AlN (P6$_3$mc), ordered alloy with boron at a site fraction x = 1/6 on the aluminum sublattice, wurtzite structure, neutral Al5BN6 cell of symmetry P31m, in tension along [0001], other stresses relaxed by r²SCAN (remark: not checked against measurements; earlier instabilities weren't tested) → change in ideal tensile strength relative to the pure host -34.2 %